Computed values

## V_O + 2 H near the a-ZrO2/a-SiO2 interface, a-ZrO2 side of interface 1, d = 0.3 Å
r2SCAN meta-GGA results
remark: one site in one model; a metastable level in HSE06; the same calculation in HSE06 missed its lab check
transition level above valence band of amorphous ZrO2 (+1/0): 1.09 eV

## aq. H2O2 oxidation of Ga(OH)2(H2O)-PH2 (Ga-P bond, GaP cluster model), multistep oxidation pathway, [etchant] = 1 M, without additional explicit water
ωB97M-V/SMD//B3LYP-D4 results
remark: this method missed its lab check; B3LYP-D4 and ωB97M-V disagree, so the saddle may be misplaced; probably too high, as this functional overestimates saddles with a long O-O bond; the metal has fewer neighbors than in many solids, so may react far more easily than its film; the metal may hold too few waters; ωB97M-V's barriers on metals are below measured ones
Gibbs energy barrier at 25 °C (largest rise from the reactants or any minimum reached first): 99.0 kJ/mol
log10 of the Eyring rate per bond in s⁻¹ (25 °C, 1 mol/L of etchant): -4.6

## interstitial H in amorphous SnO2, 156-atom sample no. 3, Fermi level at the conduction band minimum, against ½H2
r2SCAN meta-GGA results
remark: a learned potential made the glass; not checked against measurements
formation energy at the most stable site (charge +1): -1.91 eV
formation energy at the most stable site (charge -1, counting only the hydride at -1): 0.86 eV

## antiferrodistortive SrTiO3, Pt-on-Ti substitution, charge -1, spin 1/2, about C1 symmetry, nucleus: Ti with 6 O at 1.81 to 2.06 Å, 3.94 Å from the atom with the most spin
DD-PBE0 on HSE06 geometries results
remark: hardly checked against measurements for such a metal; some of the distortion may be the host's own
isotropic ⁴⁷Ti hyperfine coupling a: -7.24 MHz
axial ⁴⁷Ti hyperfine coupling b (A∥ = a + 2b): -1.86 MHz

## HfZrO4 in Pc, Pt on Hf's site, polar orthorhombic phase, Hf and Zr in alternate (001) planes, charge +1, spin 1/2, about C1 symmetry, nucleus: Zr with 7 O at 2.01 to 2.38 Å, 2.38 Å from the atom with the most spin
PBEsol on HSE06 geometries results
remark: not checked against measurements
quadrupole coupling eQVzz/h of ⁹¹Zr: -43.1 MHz

## a-In–Ga–Zn–O with cation ratio In:Ga:Zn = 1:1:2, O atom (neighbours Zn at 1.98 Å (which has 4 O), Zn at 2.00 Å (4 O), In at 2.15 Å (5 O), In at 2.25 Å (6 O); 2.56 Å from the defect) at an O vacancy (charge 0; the missing O was bonded to 1 In and 2 Zn; nearest metals Zn at 1.6 Å, Zn at 1.6 Å, In at 2.1 Å, Zn at 2.8 Å and In at 3.0 Å)
LAK on r2SCAN geometries results
remark: such values missed their lab check; a learned potential made the glass
quadrupole coupling C_Q of ¹⁷O: 2.63 MHz
field-gradient asymmetry η: 0.46

## amorphous In-Ga-Zn oxide (In:Ga:Zn = 2:1:1), In atom (bonded to 6 O at 2.10 to 2.48 Å), defect-free, quenched sample 8
HSE06 on r2SCAN geometries results
remark: such values missed their lab check, which had only other elements; a learned potential made the glass
quadrupole coupling C_Q of ¹¹⁵In: 114 MHz

## the aqueous cleavage of the Hf-O bond of Hf(OH)F2-OHf(OH)3 (a cluster model of HfO2) by HF with H3O⁺, 3 further explicit waters, etchant at 1 mol/L, its parts already together, a path on which the metal first binds the new group
LC-ωPBE-D3(BJ)/SMD//B3LYP-D4 results
remark: this method missed its lab check; the change with temperature is unreliable; the metal has fewer neighbors than in many solids, so may react far more easily than its film; the metal may hold too few waters; ωB97M-V's barriers on metals are below measured ones; forms with a further bridge, which can be much lower, were left out
log10 of the Eyring rate per bond in s⁻¹ (80 °C, 1 mol/L of preassociated etchant): 3.8